First-principles data

* monoclinic HfO2(001) film on an amorphous SiO2 substrate, O vacancy (charge -1; spin moment 1 μB; 0.8 Å into the monoclinic HfO2 from the interface; nearest its centre are Hf at 1.7 Å, Hf at 1.8 Å and O at 2.5 Å) in a stack: PBEsol on HSE06 geometries (remark: atoms' shifts narrowly missed their lab check; one small model of the interface) initial-state Hf 4f binding energy shift due to the defect, for a single atom 1.7 Å from the defect centre -0.44 eV, initial-state Hf 4f binding energy shift due to the defect, for a single atom 1.8 Å from the defect centre -0.46 eV, initial-state O 1s binding energy shift due to the defect, for a single atom 2.5 Å from the defect centre -0.01 eV, initial-state O 1s binding energy shift due to the defect, for a single atom 2.8 Å from the defect centre -0.09 eV, initial-state O 1s BE shift due to the defect for the atom with the lower of 2 distinct values 2.9 Å from its center -0.39 eV, defect-induced initial-state O 1s binding-energy shift for one atom 2.9 Å from the defect center (higher-valued of 2 site types at that distance) -0.26 eV
* amorphous In-Ga oxide (In:Ga = 3:1), In atom (bonded to 6 O at 2.18 to 2.36 Å), defect-free, quenched sample 8: r²SCAN with semicore states (remark: such values missed their lab check, which had only other elements; a learned potential made the glass) C_Q(¹¹⁵In) -142 MHz
* bare (111)-oriented silver surface, ordered monolayer of the phosphonic acid C10H6F17O3P (R-PO(OH)2 → RPO3* + H2, R = 1H,1H,2H,2H-perfluorodecyl), coverage 2.32 molecules nm⁻², 1 per surface cell: rev-vdW-DF2 tail gauche bond count 0 per cell, average number of molecule–surface bonds 4 per molecule, mean molecule–substrate oxygen–silver bond distance 2.27 angstrom
* I transfer to the surface (SiH2I2* → SiH2I* + I*) on the Si-terminated Mo3Si(110) slab with a preadsorbed O layer of 17.0 atoms nm⁻², lateral cell area: 1.35 nm²: harmonic transition-state theory on r²SCAN+rVV10//rev-vdW-DF2 (remark: the same calculation in rev-vdW-DF2 missed its lab check on clean surfaces' barriers; the surface itself rearranges; the layer rearranges into a lower form than its reference; it may split as it lands; the layer has a lower arrangement that the search missed; counts from the reactant's rearranged layer; the top may be too high, as its layer is in a higher form than the reactant's; the search may have missed a lower arrangement of the layer; may include a further rebuilding of the surface; only an estimate, as no saddle converged) lg(k_fwd/s⁻¹) at 200 °C -1.0, lg(k_fwd/s⁻¹) at 300 °C 1.4, lg(k_fwd/s⁻¹) at 400 °C 3.2
* Mo(110) with O occupying threefold hollows at half-monolayer coverage, (2×1), band of the up-and-down vibration of H bonded to three Mo (mixed with the in-plane vibration of H bonded to three Mo; 2 modes per cell) at the reacting site after the step H2 → H* + H* (H2 dissociates at a bond to H), A_cell = 1.1 nm²: r²SCAN+rVV10 (remark: such values missed their lab check in r2SCAN+rVV10; the product may have lower forms) harmonic wavenumber of the lowest mode in the band 1327 cm^-1, highest harmonic frequency in the band 1343 cm^-1
* (101) surface of α-cristobalite SiO2 bearing 2.4 trimethylsiloxy and 2.4 OH groups per square nanometer, surface Si atom (bonded to O and 2 C, and to O of the adsorbate; 1.4 Å below the adsorbate-free surface's top heavy atom) beside reacted HCHO (turned into C2H5O (with CH3 from the slab, on Si)), adsorption density 0.61 nm⁻²: PBEsol ΔSCF on r²SCAN+rVV10 geometries (remark: its lab check passed, but had no case like this; one of several forms of this termination; other products may be lower) Si 2p3/2 binding energy (referenced to the vacuum level of the adsorbate-free surface, calibrated to one measured line) 106.51 eV, Si 2p3/2 CLS relative to the substrate component -1.08 eV
* niobium at the coincidence-lattice interface of rhodium (111) with the (0001) face of β-phase Si3N4, interfacial solute density of one atom per 1.56 nm², 25:3 surface cells in coincidence at 30°, Si3N4 side strained by 2% and 2%: PBEsol (remark: not checked against measurements; an idealized interface, with no sites tried inside the Si3N4) segregation energy at the preferred site with respect to the substitutional position in bulk Rh (negative = exothermic) -0.52 eV
* In-Ga-Zn oxide (amorphous, 2:3:1 metal atomic ratio), O atom (neighbours Ga at 1.86 Å (which has 3 O), Ga at 1.90 Å (4 O), In at 2.48 Å (5 O); 3.23 Å from the defect) at an O vacancy holding one H (charge 0; as H on metal; the missing O was bonded to 1 In, 2 Ga and 1 Zn; nearest metals Ga at 1.9 Å, Zn at 2.1 Å, Ga at 2.5 Å, In at 2.7 Å and Ga at 3.3 Å): HSE06 on r²SCAN geometries (remark: a learned potential made the glass; it may ionize in a larger cell; this form is never the stable one in HSE06) s-projected atomic spin population (PAW sphere) 0.012 electrons, p component of the local spin magnetization in the PAW sphere 0.064 electrons
* H2O2 adsorbed on bare Cu2O(111), coverage 0.81 per nm², intact: ωB97M-V//r²SCAN+rVV10 (remark: at best metastable, as a reacted form is lower in r2SCAN+rVV10) E_slab+ads − E_slab − E_ads,free -1.29 eV
* a-Ga-Zn-O (cation ratio Ga:Zn = 1:2), Zn atom (neighbours O at 1.90, 1.95, 2.01 and 2.11 Å; nearest metal Zn at 3.18 Å; 3.47 Å from the defect) at interstitial H (charge +1; as a hydroxyl; nearest metals Ga at 2.5 Å, Zn at 2.5 Å, Zn at 2.8 Å, Ga at 3.0 Å and Zn at 3.3 Å): r2SCAN (remark: not checked against measurements; a learned potential made the glass; includes a lasting rearrangement of the glass; without the cell's charged background, about 0.2 eV higher per unit of positive charge; with the core hole its sign may differ) initial-state zinc 1s core-electron binding energy minus its mean value in the film without defects -0.16 eV, initial-state Zn 1s core-level binding energy shift relative to the same atom in the defect-free structure 0.30 eV
* MoN in Pnma, S migration by the interstitial mechanism, at rest S takes a site of N and pushes that atom out, in the fastest direction, along [010], under 1 bar each of H2S and H2, as if the solution stayed dilute and no compound formed: RPBE + harmonic transition-state theory on rescaled r²SCAN geometries and vibrations (remark: not checked against measurements; the defect's cell may have distorted, which slightly raises its energy; the small cell strains the interstitial, raising its energy; the barrier along one axis is at rougher settings; a lower path may have been missed) log10 P (permeability in atoms/m/s, T = 100 °C) -98.3, log10 P (permeability in atoms/m/s, T = 400 °C) -45.9, log10 P (permeability in atoms/m/s, T = 800 °C) -21.5
* zinc-blende GaAs in F-43m, Si on As's site next to a vacancy of As, charge +1, spin 1/2, about Cs symmetry, nucleus: Ga with 1 Si at 2.35 Å and 2 As at 2.42 Å, 4.32 Å from the atom with the most spin: r²SCAN on HSE06 geometries (remark: this charge is never the stable one; the isotropic part lacks core polarization; in a test radical the isotropic part was over 25% off the all-electron value) isotropic hyperfine parameter a(⁶⁹Ga) 18.3 MHz, Ga-69 dipolar hyperfine constant A_dip (A∥ = A_iso + 2A_dip) 11.0 MHz
* clean InN(0001)-(2×2) with In adatoms, reaction NH2N(CH3)2(g) → NH2* + N(CH3)2* (dissociative adsorption; NH2 goes to the In rest atom and N(CH3)2 to the In adatom) at an adatom and the nearest rest atom (bare In and bare In), lateral cell area of 1.30 nm²: rev-vdW-DF2//r²SCAN+rVV10 (remark: not checked against measurements; its electronic state is in doubt) energy of the product relative to the separated reactants -2.41 eV
* sixfold-coordinated site on the α-AlF3 (01-12) surface, reaction Al* + 3 F* + 2 NH3(g) → Al vacancy + AlF3(NH3)2(g) at a top Al atom (originally bonded to 6 F), A = 1.92 nm² per surface cell: HSE06-D3(BJ)//r²SCAN+rVV10 (remark: not checked against measurements) overall ΔE per removed atom 2.58 eV
* monoclinic hafnia, Ta replacing Hf neighboring a H interstitial, charge +1, spin 1/2, about C1 symmetry, nucleus: Hf with 7 O at 2.04 to 2.24 Å, 3.41 Å from the atom with the most spin: r²SCAN on HSE06 geometries (remark: hardly checked against measurements for such a metal; this charge is never the stable one; the isotropic part lacks core polarization) A_iso(¹⁷⁷Hf) 7.80 MHz, ¹⁷⁷Hf dipolar HFC A_dip (A∥ = A_iso + 2A_dip) -0.17 MHz
* free-standing α-Al2O3(0001) slab (corundum, R-3c) with 7 cation layers, hkl for a, b, c = 4.8, 4.8, 13.0 Å, (2×2) lateral supercell, no adsorbates, 2 Ca_Al and 1 V_O in each 78 Å² surface cell, dopants in the first subsurface cation layer: r²SCAN+rVV10 (remark: not checked against measurements) solution energy (taking up rock-salt CaO and giving off corundum) 1.506 eV per Ca, change in vacuum-level offset upon doping (face nearer the dopants minus far face) -0.27 eV